Simulation summary

SrCaInN (Cmcm), (110) surface, 10.6 Å film by r2SCAN => surface energy 0.9 J/m2
CHfNbSn, (10-10)-oriented film, about 8 Å thick, with Ge for the outermost Sn by LDA => work function 4.0 eV
Ge2S8SiSn (P2) by HSE06 => volume 25 Å³/atom
C6MoSi5 (P3m1), gallium atom occupying a silicon lattice site (Ga_Si) (site 4 of 5), 1 in 20 by MS-PBEl (remark: doubtful: it includes the strain energy of another functional's geometry) => substitution energy 2.0 eV
MoSi2-type PdTi2 (I4/mmm), platinum atom occupying a palladium lattice site (Pt_Pd), 1 in 9 by PET-OMat-S (machine-learned potential) => substitution energy -0.8 eV
Na4AgI5 (R-3m) by LDA (remark: doubtful: it includes the strain energy of another functional's geometry) => formation energy -1.4 eV/atom
Cd3S5Zn2(100) (C2), 13.4 Å film by HISS => calculated band gap 2.6 eV
La2ScY (R3m) by PBEsol => elastic Debye temperature 204.1 K
Pb2STe (Pmc21), bismuth atom occupying a lead lattice site (Bi_Pb) (6-fold site), 1 in 16 by HSE06 => calculated widest gap near the Fermi level 0.210 eV, calculated gap between filled and empty levels 0.000 eV
Ir3La2MnP4 (P-4m2) by r2SCAN+rVV10 => density of states within about 0.4 eV of the Fermi level 0.477 states/eV per atom
BBa2Ir2Sn2 (C2/m), ruthenium atom occupying an iridium lattice site (Ru_Ir), 1 in 8 by r2SCAN => lattice constant a 12.42 Å, lattice constant b 4.622 Å, lattice constant c 8.169 Å, mean distance from the doped site to its nearest neighbour 1.936 Å, change in volume per atom -0.308 %
VSn2Se6 (C2/m) by rev-vdW-DF2 => density of states within about 0.2 eV of the Fermi level 0.543 states/eV per atom, spin polarisation near the Fermi level 47.68 %, largest spin moment on one atom 0.867 μB
Au4Cs6KP4Rb (Cm) by MS-B86bl (remark: doubtful: it includes the strain energy of another functional's geometry) => formation energy -0.4 eV/atom
CuMgP(110) (F-43m), 4.1 Å film by r2SCAN => ionization potential 3.4 eV
Cr5W (C2/m) by PBEsol => formation energy 0.1 eV/atom
CoB (Pnma), (110) surface, 3.9 Å film by PBEsol+SOC => work function 5.3 eV
Sb2CrS6 (C2/m), sheet, 1 layer by r2SCAN (remark: doubtful: it includes the strain energy of another functional's geometry) => formation energy -0.4 eV/atom
Cr2FeGaN (P4/mmm), neutral iron vacancy (V_Fe), 30-atom cell by HLE17 => density of states within about 0.4 eV of the Fermi level 0.588 states/eV per atom, spin polarisation near the Fermi level 7.21 %, net spin moment of the cell 53.8 μB, largest spin moment on one atom 3.593 μB
Ba3SiO5 (I4/mcm), Re substituting for Si, 1 in 4 by r2SCAN (remark: doubtful) => substitution energy 6.8 eV
hexagonal Sb2Te (P-3m1), silver atom occupying an antimony lattice site (Ag_Sb) (site 3 of 3), 16.7% Ag by vdW-DF3-opt2 => density of states within about 0.4 eV of the Fermi level 0.552 states/eV per atom
CrMo8(110) (I4/mmm), 13.1 Å film by r2SCAN => density of states within about 0.2 eV of the Fermi level 0.706 states/eV per atom
Cu2GaPt5(100) (Pbam), 8.1 Å film by PBEsol => surface energy 2.1 J/m2
GaPt4Zn3(100) (I4/mmm), 6.0 Å film by PBEsol => work function 4.8 eV
Ti2Ni2Al (P4/mbm) by SevenNet-l3i5 (machine-learned potential) => formation energy -0.6 eV/atom